Calculated properties

Ba6Ag5Zn [Cmmm] by r2SCAN -> wavelength (dip in reflectance) 630 nm, reflectance (dip in reflectance) 24 %
LaNiGa2 [R-3m] by r2SCAN -> interband ε2 (3 eV) 8.3, interband ε2 (5 eV) 11
AgTh2(PO4)3 [Cc] by r2SCAN -> nearest neighbours (P–O) 1.52 Å, nearest neighbours (Th–O) 2.33 Å, nearest neighbours (Ag–O) 2.38 Å
AgNiCl4 [P2/m] by r2SCAN+U+rVV10 -> hole density of states mass 2.9 m_e, effective density of valence states at 300 K 1.3e+20 per cm³, distance to the next valence band of its spin 0.06 eV